{"compound": "Ag2PSe3", "space_group": "P212121", "system": "I-for-Se substitution, Wyck. 4a, frac. coords. 0.21 0.88 0.74", "method": "r²SCAN with HSE06 band edges", "no-phonon line energy for hole trapping by the defect in charge state -1 [eV]": 0.99, "lattice relaxation energy for hole capture by the -1 charge state [eV]": 0.24, "⟨ħω⟩ (h⁺ capture, initial q = -1) [meV]": 19, "lower limit on the Huang–Rhys factor for hole capture by a center of charge -1": 12.6, "classical barrier height Eb for nonradiative h⁺ capture at q = -1 [eV]": 0.58, "Eem (radiative h⁺ capture, initial charge -1) [eV]": 0.75}
{"compound": "HgCuAgSiSe4(101) slab", "space_group": "I-4", "system": "terminated by a half-occupied layer of Hg, with Se beneath, from the bulk band edges", "method": "r2SCAN", "EA [eV]": 4.90}
{"compound": "La3Pd4", "space_group": "R-3", "system": "(11-20) surface, ending in half a plane of Pd over La, Pd, La, Pd, La, 2 Pd, La and Pd", "method": "r2SCAN", "surface energy σ [J/m2]": 0.98}
{"compound": "L12 GaFe3", "system": "dilute Ir solute", "method": "r2SCAN", "remark": "it replaces Fe", "solution energy referenced to the solute chemical potential at saturation [eV]": 0.22, "misfit volume ΔV [Å³ per solute atom]": 5.2, "solute magnetic moment [μ_B]": 0.5}
{"compound": "MgNbPd6", "space_group": "P4/mmm", "system": "(100) surface, ending in 4 Pd over MgNbPd2 and, on the other side, ending in MgNbPd2 over 4 Pd", "method": "r2SCAN", "surface energy averaged over both terminations [J/m2]": 1.93, "isotropic part of the mean tensile surface stress [N/m]": 1.6}
{"compound": "Ag3InGa2Se6", "space_group": "I-4", "system": "Ga vacancy, site 2b at 0 0 0.5, in the growth that favours it most", "method": "r²SCAN+rVV10 with HSE06 band edges", "formation energy with the Fermi level at midgap [eV]": 1.80}
{"compound": "wurtzite GaN", "system": "C-for-N substitution complexed with a Cd-for-Ga substitution", "method": "r2SCAN", "metastable (3+/2+) thermodynamic transition level above the valence band edge [eV]": -0.20, "metastable (2+/+) thermodynamic transition level above the valence band edge [eV]": 0.95, "metastable (+/0) thermodynamic transition level above the valence band edge [eV]": -0.07, "metastable acceptor ionization energy (0/-) [eV]": 0.38}
{"compound": "wurtz-stannite GaCd2AgS4(010) slab", "system": "S-terminated, with Ag beneath", "method": "r2SCAN", "directionally averaged tensile surface stress [N/m]": 0.2}
{"compound": "ferroelectric orthorhombic HfO2", "system": "F-for-O substitution complexed with an interstitial H atom", "method": "PBE0", "(2+/0) thermodynamic transition level above the valence band edge [eV]": 4.21, "(0/2-) thermodynamic transition level above the valence band edge [eV]": 5.74}
{"compound": "Li6HoB3O9", "space_group": "P21/c", "system": "Si-for-B substitution, Wyckoff 4e, x = 0.06, y = 0.62, z = 0.69", "method": "r²SCAN with HSE06 band edges", "no-phonon line energy for hole trapping by the defect in charge state -1 [eV]": 4.39, "lattice relaxation energy for hole capture by the -1 charge state [eV]": 1.74, "⟨ħω⟩ (h⁺ capture, initial q = -1) [meV]": 73, "lower limit on the Huang–Rhys factor for hole capture by a center of charge -1": 23.7, "classical barrier height Eb for nonradiative h⁺ capture at q = -1 [eV]": 1.01, "Eem (radiative h⁺ capture, initial charge -1) [eV]": 2.65}
{"compound": "SnMgAsP", "space_group": "I212121", "system": "missing P atom", "method": "r²SCAN+rVV10 with HSE06 band edges", "unpaired electron number in the q = +1 state": 0.00, "unpaired electron number in the q = 0 state": 1, "unpaired electron number in the q = -1 state": 0.00}
{"compound": "Ag2Cu5", "space_group": "C2/m", "system": "Ag and Cu on each other's sites, charge: 0", "method": "r2SCAN", "antisite pair formation energy (nearby sites) [eV]": 0.07}
{"compound": "MgCu2SiTe3S", "space_group": "Cm", "system": "N-for-Te substitution, site 4b, x/a = 0.13, y/b = 0.24, z/c = 0.74", "method": "r²SCAN+rVV10 with HSE06 band edges", "remark": "further charges may be stable", "acceptor ionization energy (0/-) [eV]": 0.21, "(0/-) thermodynamic transition level below the conduction band edge [eV]": 1.51}
{"compound": "BaZn2As2O8", "space_group": "P21/c", "system": "missing As atom, Wyckoff 4e, x = 0.06, y = 0.09, z = 0.74", "method": "r²SCAN with HSE06 band edges", "acceptor ionization energy (0/-) [eV]": 2.91, "(0/-) thermodynamic transition level below the conduction band edge [eV]": 2.29, "(2-/3-) thermodynamic transition level above the valence band edge [eV]": 3.99, "(2-/3-) thermodynamic transition level below the conduction band edge [eV]": 1.21}
{"compound": "AuMg4Ca(100) slab", "space_group": "Pmma", "system": "Mg-terminated, with Mg and Mg beneath", "method": "r2SCAN", "electron work function [eV]": 3.58}
{"compound": "DyP5(10-1) slab", "space_group": "P21/m", "system": "P-terminated, with DyP2 beneath", "method": "r2SCAN", "remark": "4f levels left out", "directionally averaged tensile surface stress [N/m]": 1.1}
{"compound": "Bi3In3S8", "space_group": "R-3m", "system": "(10-11) surface, ending in half a plane of Bi over In", "method": "r²SCAN+rVV10", "surface relaxation Δz of the outer Bi atoms (relative to the slab center, outward positive) [Å]": -0.37}
{"compound": "Ca3WO6", "space_group": "R-3", "system": "Nb on W's site, site 3b at 0 0 0.5", "method": "r²SCAN with HSE06 band edges", "unpaired electron number in the q = +1 state": 0.00, "unpaired electron number in the q = 0 state": 1, "unpaired electron number in the q = -1 state": 0.00}
{"compound": "SnBa2", "space_group": "Pnma", "system": "B-for-Sn substitution", "method": "HSE06", "(2+/+) thermodynamic transition level above the valence band edge [eV]": 0.04, "(2+/+) thermodynamic transition level below the conduction band edge [eV]": 0.32}
{"compound": "zircon-type HfSiO4", "system": "missing Si atom", "method": "PBE0", "remark": "v_Si can rearrange into a lower defect", "metastable (-/2-) thermodynamic transition level above the valence band edge [eV]": 3.89, "metastable (2-/3-) thermodynamic transition level above the valence band edge [eV]": 3.13}
{"compound": "Zn5Cu2Ni(101) slab", "space_group": "I4/mmm", "system": "terminated by a half-occupied layer of Zn, with Zn and Cu beneath", "method": "r2SCAN", "electron work function [eV]": 4.31}
{"compound": "4H-SiC", "system": "migration of the Pd interstitial, neutral charge state", "method": "RPA+ on HSE06's orbitals", "remark": "this method missed its lab check", "ΔEm for migration in the (0 0 1) plane [eV]": 0.88}
{"compound": "Cu6ZnO8", "space_group": "Fm-3m", "system": "neutral Cu vacancy, Cu-rich", "method": "r2SCAN", "energy of formation [eV]": 2.82}
{"compound": "AgIn3As2Te2", "space_group": "P-4m2", "system": "(101) surface, ending in Te over In and Te and, on the other side, ending in In over As and In", "method": "r²SCAN+rVV10", "surface energy averaged over both terminations [J/m2]": 0.70, "isotropic part of the mean tensile surface stress [N/m]": 0.4}
{"compound": "BiGaNi2Zr2(001) slab", "space_group": "I-42d", "system": "Zr-terminated, with GaBi beneath and, on the other side, terminated by 2 Ni, with Zr beneath", "method": "r2SCAN", "surface energy averaged over both terminations [J/m2]": 1.92, "isotropic part of the mean tensile surface stress [N/m]": 1.8}
{"compound": "CoNb4S8", "space_group": "P63/mmc", "system": "(0001) surface, ending in Co over 4 S and, on the other side, ending in 4 S over 4 Nb", "method": "r2SCAN", "surface energy averaged over both terminations [J/m2]": 0.49, "isotropic part of the mean tensile surface stress [N/m]": -0.2}
{"compound": "In3Y7N2(110) slab", "space_group": "Cmmm", "system": "terminated by a half-occupied layer of Y, with YN, Y and In beneath", "method": "r2SCAN", "electron work function [eV]": 2.79}
{"compound": "Rb2Pt3S4", "space_group": "Fmmm", "system": "P on S's site, in the growth that favours it most", "method": "r²SCAN+rVV10 with HSE06 band edges", "defect formation energy at the valence band maximum (q = +1) [eV]": 0.93, "defect formation energy at the valence band maximum (q = 0) [eV]": 1.34, "defect formation energy at the valence band maximum (q = -1) [eV]": 2.25}
{"compound": "high-temperature clinoenstatite (MgSiO3)", "space_group": "C2/c", "system": "O vacancy, site 8f at 0.12 0.25 0.16, in the growth that favours it most", "method": "r²SCAN with HSE06 band edges", "remark": "further charges may be stable", "formation energy with the Fermi level at midgap [eV]": 1.27}
{"compound": "Pd0.233Zn0.767Cu", "space_group": "Pm-3m", "system": "random alloy", "method": "r2SCAN", "remark": "The cell didn't keep the structure that is given, since its atoms lie 0.36 Å (rms) from their sites and it was strained by 11%, so its values are those of a distorted form", "⟨Pd–Cu⟩ bond length [Å]": 2.64, "⟨Zn–Cu⟩ bond length [Å]": 2.59}
{"compound": "scheelite-type VLuO4", "system": "vanadium self-interstitial", "method": "r²SCAN with HSE06 band edges", "(5+/4+) thermodynamic transition level above the valence band edge [eV]": 1.11, "(5+/4+) thermodynamic transition level below the conduction band edge [eV]": 3.07, "(4+/3+) thermodynamic transition level above the valence band edge [eV]": 1.41, "(4+/3+) thermodynamic transition level below the conduction band edge [eV]": 2.76, "(3+/2+) thermodynamic transition level above the valence band edge [eV]": 2.11, "(3+/2+) thermodynamic transition level below the conduction band edge [eV]": 2.06}
{"compound": "diamond-cubic Si", "system": "migration of the C interstitial, neutral charge state", "method": "CCSD(T) embedded in RPA+", "remark": "The program warned of gap_may_close", "Em (3D) [eV]": 0.62}